First-principles data

Task: estimate the r²SCAN result for an H that isn't a hydroxyl's at an O vacancy holding one H (charge 0; with one electron trapped on metals) in low-density amorphous InGaZnO4 (4.75 g/cm³) (remark: not checked against measurements; a learned potential made the glass; such forms are almost never the stable ones; some sites may ionize in a larger cell; some sites have a separate and much higher structure than the next lower charge's).
Answer: average isotropic ¹H HFCC for 25 sites 39 MHz, lowest of 25 site values of the isotropic ¹H hyperfine parameter 3.0 MHz, maximum isotropic ¹H hyperfine coupling constant over 25 sites 189 MHz, ¹H isotropic HFCC std. dev. (1σ, 25 sites) 50 MHz and a_iso(¹H), mean of 5 sites with 2 In bonded 68 MHz

Q: What does r2SCAN+rVV10 give for Ba-substituted polar orthorhombic Hf0.5Zr0.5O2 with Ba on 3.12% of cation sites and 1.56% of the O sites vacant to compensate it (clamped to the polar phase's (111) plane at +1% biaxial strain, in its own lowest orientation, one quasi-random Zr16Hf15BaO63 cell)?
A: The effective CN of O is 3.3 and the d_mean(O), bond length is 2.141 Å.

Q: What does HSE06 ΔSCF on r2SCAN+rVV10 geometries give for an F atom (bonded to Si of the surface; F-surface Si 1.59 Å; one of 3 alike) of reacted SF6 (split into F2S (on N) and 4 × F (on Si)) on clean β-Si3N4(0001) surface (coverage 0.67 per nm²) (remark: not checked against measurements; the surface is metastable, as it has a lower form; other products may be lower)?
A: The ΔBE(F 1s) vs. F bonded to S in SF6(g) is -3.51 eV.

Task: estimate the HSE06 result for a Si dangling bond (backed by two C and one N) with Sb in place of the Si near the interface of nitrided SiO2 on 4H-SiC(11-20) (0.7 Å into the 4H-SiC from interface 1) (remark: one site in one model; this method missed its lab check).
Answer: isotropic hyperfine coupling constant A_iso of the 121Sb nucleus with the most spin density, charge state -1 -95.0 MHz

Q: What does HSE06-D3(BJ)//r2SCAN+rVV10 give for the etch step (*Si)SiBr3 + HBr(g) → *SiH + SiBr4(g) (HBr breaking the last Si-Si back bond; once the site has reacted with 2 HBr) on H/Si(111) at a coverage of one H on every top-layer Si atom (1.15 nm² cell) (remark: its k-points omit Γ, so the gap may be too wide)?
A: The calculated Eg of the thin slab before reaction, surface states included is 1.91 eV, the highest occupied level of the slab relative to the vacuum level before reaction is -5.68 eV and the energy of the lowest unoccupied state of the initial slab, referenced to vacuum is -3.77 eV.

Task: estimate the RPBE//rev-vdW-DF2 result for SiH2Cl adsorbate on the Si-terminated (011) surface of IrSi (axis setting b < a < c) precovered with 8.9 Cl atoms per nm² (1.57 nm² cell) (remark: the same calculation in rev-vdW-DF2 missed its lab check on clean surfaces; the layer rearranges into a higher form than its reference, and a lower one may exist).
Answer: formation energy referenced to gas-phase SiH4, HCl and H2 -0.03 eV and adsorption energy difference from the bare surface (positive if weaker) 1.61 eV

Q: What does r2SCAN+rVV10//rev-vdW-DF2 give for SiHF3 bound to the Si-terminated (210) face of HfSi (unit cell with b < c < a) (remark: the same calculation in rev-vdW-DF2 missed its lab check on binding energies; some starts fell apart, so it may be short-lived)?
A: The adsorption free energy in the harmonic approximation at 200 °C and 10 Pa is 0.04 eV, the adsorption free energy in the harmonic approximation at 300 °C and 10 Pa is 0.30 eV and the adsorption free energy in the harmonic approximation at 400 °C and 10 Pa is 0.55 eV.

Q: What does r2SCAN+rVV10//rev-vdW-DF2 give for CH3OH* dissociation into CH3* and OH* on Cl-precovered Ru(0001) (5.9 Cl/nm²) (1.02 nm² cell) (remark: the same calculation in rev-vdW-DF2 missed its lab check on clean surfaces' barriers)?
A: The activation barrier relative to the adsorbed reactant is 2.19 eV, the reverse activation energy relative to the separately adsorbed products is 2.17 eV, the transition-state level on the energy profile, with the gas-phase reactant as zero is 1.12 eV and the ΔETS relative to the clean surface (gas-phase reference for both) is 0.21 eV.

Task: estimate the rev-vdW-DF2 result for Al(CH3CH(CH2)CH3)3 adsorbed on Al/Ni-terminated NiAl(110) precovered with 1.8 PF3 per nm² (1.64 nm² cell) (remark: an adsorbed state may be short-lived).
Answer: Bader net charge Q_ads -0.15 e, work function change upon adsorption, ΔΦ -0.30 eV and highest harmonic wavenumber of the adsorbate 3010 cm-1

Task: estimate the r2SCAN+rVV10 result for non-polar orthorhombic (Pbcn) ZrO2 with S on 6.25% of the anion sites (stress-free, Zr32O60S4 cell) (remark: not checked against measurements).
Answer: pseudocubic lattice parameter, shortest axis 5.091 Å, second-longest pseudocubic lattice parameter 5.251 Å and longest pseudocubic lattice constant 5.643 Å

Q: What does PBEsol on HSE06 geometries give for technetium at the hafnium position in m-HfO₂ (charge 0, spin 3/2, about C1 symmetry, nucleus: O with 1 Tc at 1.97 Å and 2 Hf at 2.08 to 2.09 Å, 1.97 Å from the atom with the most spin)?
A: The isotropic ¹⁷O hyperfine constant A_iso is -0.69 MHz, the anisotropic part b of the ¹⁷O hyperfine interaction (A∥ = a_iso + 2b) is 2.78 MHz, the ¹⁷O quadrupolar coupling constant CQ is -2.81 MHz and the spin density integrated over the atom's Voronoi cell is 0.091 electrons.

Task: estimate the PBEsol + a Boltzmann size-effect model result for AlLuSi (No. 63) (averaged over orientations, single crystal with fully diffuse surfaces) (remark: not checked against measurements; its bulk resistivity comes from a calculation that missed its lab check).
Answer: thin-film resistivity at 295 K and 5 nm thickness 37.9 uOhm cm, thin-film resistivity at 295 K and 10 nm thickness 28.0 uOhm cm, thin-film resistivity at 295 K and 20 nm thickness 22.6 uOhm cm and thin-film resistivity at 295 K and 50 nm thickness 19.3 uOhm cm

Q: What does HSE06 ΔSCF on r2SCAN geometries give for a substitutional C impurity at the B site complexed with a substitutional Si impurity at the B site (C_B–Si_B) in c-boron nitride (charge 0, atom: Si with 4 N at 1.69 to 1.77 Å and 1 C at 1.87 Å, part of the defect) (remark: such values missed their lab check; the frozen core may make Si's shifts 10 to 20% too large)?
A: The Si 2p binding energy minus that of silicon substituting for boron in charge state +1 is -1.45 eV.

Q: What does r2SCAN+rVV10 give for a rearranged form of bare C54-TiSi2(001), after adsorbing 23.0 F per nm² (1.57 nm² cell) (remark: a rebuilt layer, which a real surface needn't reach; from a provisional projection; r2SCAN+rVV10's magnetism here may be an artefact)?
A: The ICOHP prior to modification, averaged over the intact Si–Si back bonds of a lifted surface Si that ends up bound to 3 added F is -2.88 eV and the average ICOHP of the intact back bonds to Si after modification, for a lifted surface Si atom bonded to 3 added F is -6.45 eV.

Q: What does r²SCAN give for Ge on Rh's site in RhSi (Pnma) (remark: not checked against measurements)?
A: The dissolution energy of Ge with elemental bulk Ge and Rh as reference states is 3.33 eV.

Task: estimate the HSE06 on r2SCAN geometries result for an O atom (bonded to 1 Ga and 2 Zn; 2.67 Å from the defect) at interstitial H (charge -1; as H on metal; nearest metals Zn at 1.6 Å, Zn at 1.7 Å, Ga at 2.5 Å, Zn at 2.9 Å and Zn at 2.9 Å) in a-GaZnO (Ga:Zn = 1:2) (remark: such values missed their lab check; a learned potential made the glass; usually not the lowest form at this charge; includes a lasting rearrangement of the glass).
Answer: oxygen-17 quadrupolar coupling C_Q 5.22 MHz

Task: estimate the LAK on r2SCAN geometries result for an O atom (bonded to 3 In at 2.05 to 2.15 Å) in a-InZnO (In:Zn = 2:1) (defect-free, quenched sample 6) (remark: such values missed their lab check; a learned potential made the glass).
Answer: oxygen-17 quadrupolar coupling C_Q 2.84 MHz

Task: estimate the HSE06 on r2SCAN geometries result for an O atom (bonded to 1 In, 1 Ga and 2 Zn; 2.89 Å from the defect) at an O vacancy (charge +2; the missing O was bonded to 2 In and 2 Zn; nearest metals Zn at 2.2 Å, In at 2.2 Å, Zn at 2.6 Å, In at 2.6 Å and Ga at 3.3 Å) in amorphous In-Ga-Zn oxide (In:Ga:Zn = 5:1:6) (remark: such values missed their lab check; a learned potential made the glass).
Answer: oxygen-17 quadrupolar coupling C_Q -3.43 MHz

Task: estimate the optB86b-vdW result for a bilayer of boron phosphide on WSSe (S-W-Se from the bottom) midway between AbA Ba and AbA Cb stacking (sites lettered from the bottom, anions in capitals, strained to a common lattice) (remark: not checked against measurements).
Answer: potential step (top vacuum minus bottom vacuum) 821.0 mV

Task: estimate the ωB97M-V/SMD//B3LYP-D4 with 12 explicit outer waters result for the reaction [Pt(C2H8N2)(H2O)2]²⁺ + C2H8N2 ⇌ [Pt(C2H8N2)2]²⁺ + 2 H2O in aqueous solution (ligand, in any protonation state: ethylenediamine) (remark: this method missed its lab check; the method's mean absolute error on like measurements is 2.5 log units; a structure keeps a stray imaginary mode).
Answer: log K for binding at 25 °C 23.6 and ΔrG° at 25 °C -134.9 kJ/mol

Q: What does HSE06-D3//r2SCAN+rVV10 give for CO adsorbed on GaN(0001), with H on three in four of the top Ga atoms (coverage 0.95 per nm², intact) (remark: not checked against measurements; the slab has an unscreened polarization field)?
A: The adsorbate binding energy Eb (more negative = stronger binding) is -0.79 eV.

Q: What does rev-vdW-DF2 give for SiHF3 adsorbed on Rh(100) (remark: some starts fell apart, so it may be short-lived)?
A: The d(F–Si) in the adsorbate is 1.59 Å and the d(Si–H) in the adsorbate is 1.47 Å.

Task: estimate the rev-vdW-DF2 result for HCN* → CH* + N* on Si-terminated TaSi2(10-12) with 7.9 Si/nm² preadsorbed (1.53 nm² cell) (remark: this method missed its lab check on clean surfaces' barriers).
Answer: activation barrier relative to the adsorbed reactant 1.11 eV, transition-state level on the energy profile, with the gas-phase reactant as zero -0.42 eV and ΔETS relative to the clean surface (gas-phase reference for both) 0.79 eV

Q: What does r2SCAN with a full core hole give for an O atom (neighbours In at 2.01 Å (which has 6 O), In at 2.10 Å (6 O), In at 2.11 Å (6 O)) in amorphous In-Ga-Zn oxide (In:Ga:Zn = 10:1:1) (defect-free, quenched sample 7, 1 eV broadening, energy scale calibrated to ZnO's measured peak) (remark: not checked against measurements; a learned potential made the glass)?
A: The O K-edge absorption cross section at the 1st of 5 peaks is 0.81 Mb, the O K-edge XAS peak cross-section (peak 2 of 5) is 0.77 Mb, the peak absorption cross section σ_peak at the oxygen K edge (3rd peak out of 5) is 0.64 Mb, the O K-edge XAS peak cross-section (peak 4 of 5) is 0.46 Mb and the O K-edge XAS peak cross-section (peak 5 of 5) is 0.48 Mb.

Task: estimate the DD-r2SCAN result for H at an interstitial site (H_i) in alpha-beryllium oxide (net spin 1 μB at charge 0 and 0 μB at charge -1) (remark: one charge is never the lowest (negative U); such values missed their lab check).
Answer: Franck–Condon relaxation energy in charge state 0 after a vertical transition from charge state -1 2.68 eV, HR factor, q = 0, starting at the q = -1 geometry 27, effective phonon energy ħΩ in charge state 0, along the 0/-1 configuration coordinate 95 meV, Franck–Condon relaxation energy in charge state -1 after a vertical transition from charge state 0 2.71 eV, HR factor, q = -1, starting at the q = 0 geometry 26 and effective phonon energy ħΩ in charge state -1, along the 0/-1 configuration coordinate 100 meV

Q: What does binary-encounter-Bethe (BEB) theory on G0W0 levels//ωB97X-D3(BJ) give for gaseous C5F10O (name: perfluoro(3-methyl-2-butanone)) (remark: not checked against measurements)?
A: The E(σ_max) for electron-impact ionization is 118 eV.

Task: estimate the r2SCAN+rVV10//rev-vdW-DF2 result for HI coadsorbed with EtCp on Ir(111) (EtCp preadsorbed at 1.9 nm⁻²) (1.61 nm² cell) (remark: the same calculation in rev-vdW-DF2 missed its lab check on clean surfaces; an adsorbed state may be short-lived; the clean surface was searched harder than the layer; the clean surface's cell may differ in width; it binds differently on the clean surface).
Answer: adsorption energy difference from the bare surface (positive if weaker) 0.35 eV

Task: estimate the HSE06-D3(BJ)//r2SCAN+rVV10 result for the reaction Zn-O-H* + ZrCl4 → Zn-O-ZrCl3* + HCl (next cycle's ligand exchange; following O-H* + ZnMe2 → O-ZnMe* + CH4 and then O-ZnMe* + H2O → O-Zn(OH)* + CH4; the grafted Zn is bonded to one O and one OH of the surface) on α-cristobalite SiO2(101) with 4.9 single silanols per nm² (1.63 nm² cell) (remark: r2SCAN+rVV10 missed its lab check on barriers).
Answer: intrinsic activation energy (adsorbed state to transition state) 1.19 eV, ΔE‡ relative to separated reactants -0.72 eV, reverse energy barrier from the product state before desorption 0.28 eV and overall barrier for reaction and desorption, taken as the largest uphill energy difference from any earlier to any later state 1.35 eV

Task: estimate the PBEsol result for Al0.75Sc0.25N, layered hexagonal and constrained flat, with cation vacancies on 2.08% of cation sites and V_N on 2.08% of N sites compensating each other (stress-free, one quasi-random Al35Sc12N47 cell) (remark: not checked against measurements).
Answer: relative energy with respect to the wurtzite phase 51.6 meV per formula unit

Task: estimate the PBEsol result for a substitutional Ti impurity at the Mo site complexed with H at an interstitial site (Ti_Mo–H_i) in 2H-molybdenum disulfide (No. 194) (2H polytype, at the measured lattice, charge -1, Cs symmetry, local vibrational mode: the 3rd highest of 3, a bend or wag of H across its bond to S) (remark: the structure may be metastable in r2SCAN).
Answer: harmonic frequency 497 cm-1

Task: estimate the r2SCAN+rVV10//rev-vdW-DF2 result for EtCp adsorbed on Al/Ru-terminated RuAl(110) (remark: the same calculation in rev-vdW-DF2 missed its lab check; the slab's lower magnetic state isn't used).
Answer: formation energy w.r.t. CH4(g) + H2(g) 5.86 eV

Task: estimate the r2SCAN+rVV10 result for the etch step CH3Cl(g) → CH3 (on 3 Ti) + Cl (on 3 Ti) (CH3Cl breaking its C-Cl bond) on Ti (0001) surface, no adsorbates (1.19 nm² cell) (remark: not checked against measurements; r2SCAN+rVV10's magnetism here may be an artefact; the saddle may be that of another motion).
Answer: barrier height measured from the adsorbed state 0.03 eV, energy of the transition state relative to the isolated reactants -0.50 eV and activation barrier in the reverse direction 3.91 eV